{"formula": "Pu3Pd4", "sg": "R-3", "xc": "r²SCAN", "lowest plasmon energy [eV]": 11.04, "localized surface plasmon resonance quality factor −ε1/ε2 at 633 nm": 0.08}
{"formula": "MgPt5As", "sg": "P4/mmm", "xc": "r²SCAN", "lowest plasmon energy [eV]": 19.95, "hyperbolic bandwidth [eV]": 0.00}
{"formula": "Hf4GaSi3", "sg": "Pmm2", "xc": "r²SCAN", "lowest plasmon energy [eV]": 18.02, "hyperbolic bandwidth [eV]": 0.00}
{"formula": "Gd2Ni7", "sg": "R-3m", "xc": "r²SCAN", "lowest plasmon energy [eV]": 10.40}
{"formula": "V5SiC2", "sg": "I4/mcm", "xc": "r²SCAN", "lowest plasmon energy [eV]": 23.44, "hyperbolic bandwidth [eV]": 0.00}
{"formula": "CePd2Al2", "sg": "P4/nmm", "xc": "r²SCAN", "lowest plasmon energy [eV]": 12.32}
{"formula": "U2N2Se", "sg": "P-3m1", "xc": "r²SCAN", "lowest plasmon energy [eV]": 13.99, "hyperbolic bandwidth [eV]": 0.00}
{"formula": "Rh2Si", "sg": "Pnma", "xc": "r²SCAN", "lowest plasmon energy [eV]": 23.13, "hyperbolic bandwidth [eV]": 0.00}
{"formula": "FrPdPo", "sg": "C2/m", "xc": "r2SCAN+rVV10", "lowest plasmon energy [eV]": 15.12, "hyperbolic bandwidth [eV]": 0.71}
{"formula": "Ta4C2N", "sg": "R-3m", "xc": "r²SCAN", "lowest plasmon energy [eV]": 19.39, "hyperbolic bandwidth [eV]": 0.00}
{"formula": "Nb9Ni4Ge", "sg": "I4/mcm", "xc": "r²SCAN", "lowest plasmon energy [eV]": 19.51, "hyperbolic bandwidth [eV]": 0.00}
{"formula": "PdAu2", "sg": "C2/m", "xc": "r²SCAN", "lowest plasmon energy [eV]": 23.00, "hyperbolic bandwidth [eV]": 0.00}
{"formula": "CaAg2Ge2", "sg": "I4/mmm", "xc": "r²SCAN", "lowest plasmon energy [eV]": 11.99, "hyperbolic bandwidth [eV]": 0.00}
{"formula": "NiPdP", "sg": "P-62m", "xc": "r²SCAN", "lowest plasmon energy [eV]": 18.81, "hyperbolic bandwidth [eV]": 0.00}
{"formula": "Sr2AuZn3Sn4", "sg": "P-4m2", "xc": "r²SCAN", "lowest plasmon energy [eV]": 12.09, "hyperbolic bandwidth [eV]": 0.24}